Calculated properties

At the hybrid DFT (HSE06) level, Ge₅Si₃ (Cm) (biaxially strained by +2% in the (010) plane) shows a distance from Si to its farthest first-shell neighbor of 2.454 Å and an ε_⊥ (normal to the (010) plane) of -0.759 %.

According to DFT (r2SCAN), La2MnCoSi6 (Amm2) (-1.5% biaxial strain in the (001) plane) has a distance from Si to its farthest first-shell neighbor of 2.292 Å and an ε_⊥ (normal to the (001) plane) of 1.048 %.

At the DFT (r2SCAN) level, CrB-type CaSi (Cmcm) (-1% [100] uniaxial strain) shows a distance from Si to its farthest first-shell neighbor of 2.443 Å and an average lateral strain of 0.225 %.

According to DFT (r2SCAN), SiSn (Imm2) (-3% [001] uniaxial strain) has a distance from Si to its farthest first-shell neighbor of 2.607 Å and an average lateral strain of 0.801 %.

According to DFT (PBEsol), Ti2Rh4SiGe (Cmmm) (-0.75% biaxial strain in the (001) plane) has a distance from Si to its farthest first-shell neighbor of 2.788 Å and an ε_⊥ (normal to the (001) plane) of 0.462 %.

According to r2SCAN+D3(BJ), SiTe₂ (Ibam) (biaxially strained by -1.5% in the (001) plane) has a distance from Si to its farthest first-shell neighbor of 2.521 Å and an ε_⊥ (normal to the (001) plane) of 0.094 %.

At the DFT (r2SCAN) level, SnSiGe₂ (Pmm2) (external pressure of 3 GPa) shows a distance from Si to its farthest first-shell neighbor of 2.544 Å and a ΔV/V of -3.980 %.

According to DFT (r2SCAN), SiC (Imm2) (-1.5% biaxial strain in the (001) plane) has a distance from Si to its farthest first-shell neighbor of 1.951 Å and an ε_⊥ (normal to the (001) plane) of 0.744 %.

According to hybrid DFT (HSE06), Cu₂SiS₃ (Cmc2₁) (biaxially strained by -3% in the (001) plane) has a distance from Si to its farthest first-shell neighbor of 2.244 Å and an ε_⊥ (normal to the (001) plane) of 1.824 %.

According to DFT (r2SCAN), Ge3Si3C2 (Pmm2) (at 1.5 GPa) has a distance from Si to its farthest first-shell neighbor of 2.310 Å and a ΔV/V of -1.203 %.

According to hybrid DFT (HSE06), GeSi₃ (P2/m) (biaxially strained by -0.5% in the (010) plane) has a distance from Si to its farthest first-shell neighbor of 2.404 Å and an ε_⊥ (normal to the (010) plane) of 0.226 %.

According to DFT (r2SCAN), ZrSi2 (Cmcm) (at 3 GPa) has a distance from Si to its farthest first-shell neighbor of 2.954 Å and a ΔV/V of -2.249 %.

According to DFT (r2SCAN), TiMoGe2Si2 (Amm2) has a distance from Si to its farthest first-shell neighbor of 2.718 Å.

At the DFT (r2SCAN) level, PbSi₃CGe₃ (Amm2) (biaxially strained by +0.75% in the (010) plane) shows a distance from Si to its farthest first-shell neighbor of 2.148 Å and an ε_⊥ (normal to the (010) plane) of -0.622 %.

At the HSE06+D3 level, orthorhombic SiS₂ (-1.5% [100] uniaxial strain) shows a distance from Si to its farthest first-shell neighbor of 2.125 Å.

According to DFT (r2SCAN), MnP-type PdSi (Pnma) (biaxially strained by -1% in the (001) plane) has a distance from Si to its farthest first-shell neighbor of 2.720 Å and an ε_⊥ (normal to the (001) plane) of 1.035 %.

According to DFT (r2SCAN), CdAg₂SiS₄ (Pmn2₁) (biaxially strained by +1.2% in the (010) plane) has a distance from Si to its farthest first-shell neighbor of 2.149 Å and an ε_⊥ (normal to the (010) plane) of -1.459 %.

According to DFT (r2SCAN), MnP-type NiSi (Pnma) (+1.5% biaxial strain in the (001) plane) has a distance from Si to its farthest first-shell neighbor of 2.688 Å and an ε_⊥ (normal to the (001) plane) of -1.457 %.

According to r2SCAN+D3(BJ), pyrophyllite dehydroxylate (Al₂Si₄O₁₁) (-0.75% [010] uniaxial strain) has a distance from Si to its farthest first-shell neighbor of 1.636 Å and an average lateral strain of 0.175 %.

According to DFT (r2SCAN), TiSiO₄ (Cmmm) (external pressure of 15 GPa) has a distance from Si to its farthest first-shell neighbor of 1.786 Å and a ΔV/V of -4.883 %.

At the DFT (r2SCAN) level, AlCoSi (P2₁/m) (external pressure of 6 GPa) shows a distance from Si to its farthest first-shell neighbor of 2.799 Å and a ΔV/V of -3.606 %.

At the DFT (r2SCAN) level, Ge₂SiC (Pmm2) (remark: doubtful: the k-mesh, or the interpolation on it, may be too coarse) shows a distance from Si to its farthest first-shell neighbor of 1.901 Å.

At the hybrid DFT (HSE06) level, ZnMgSi₂Sb₃P (P1) (-0.8% [001] uniaxial strain) shows a distance from Si to its farthest first-shell neighbor of 2.598 Å and an average lateral strain of 0.208 %.

At the hybrid DFT (HSE06) level, CdAg₂SiSeTe₃ (Cm) (biaxially strained by -2.4% in the (100) plane) shows a distance from Si to its farthest first-shell neighbor of 2.535 Å and an ε_⊥ (normal to the (100) plane) of 2.075 %.

According to hybrid DFT (HSE06), Ag₂SiSe₃ (P2₁/c) (-3.6% [010] uniaxial strain) has a distance from Si to its farthest first-shell neighbor of 2.325 Å and an average lateral strain of 1.414 %.

According to DFT (r2SCAN), Si₂GeSn (Cm) (-1.5% [010] uniaxial strain) has a distance from Si to its farthest first-shell neighbor of 2.577 Å and an average lateral strain of 0.288 %.

According to DFT (r2SCAN), Sn₃Si₂ (Imm2) (-1% [010] uniaxial strain) has a distance from Si to its farthest first-shell neighbor of 2.618 Å and an average lateral strain of 0.228 %.

At the hybrid DFT (HSE06) level, CdZnSi2SbP3 (P1) shows a distance from Si to its farthest first-shell neighbor of 2.536 Å.

At the hybrid DFT (HSE06) level, CrSi₂ (Fddd) (biaxially strained by +3% in the (001) plane) shows a distance from Si to its farthest first-shell neighbor of 2.617 Å and an ε_⊥ (normal to the (001) plane) of -2.529 %.

According to DFT (r2SCAN), shirokshinite (Mg₂NaKSi₄O₁₀F₂) (-4.5% [100] uniaxial strain) has a distance from Si to its farthest first-shell neighbor of 1.646 Å and an average lateral strain of 1.146 %.

At the DFT (r2SCAN) level, Ni₂Sr₂Si₅Ge (Amm2) (external pressure of 2 GPa) shows a distance from Si to its farthest first-shell neighbor of 2.537 Å and a ΔV/V of -2.030 %.

At the hybrid DFT (HSE06) level, Ag₂BaSiS₂Te₂ (C2) (biaxially strained by +2.4% in the (001) plane) shows a distance from Si to its farthest first-shell neighbor of 2.119 Å and an ε_⊥ (normal to the (001) plane) of -1.300 %.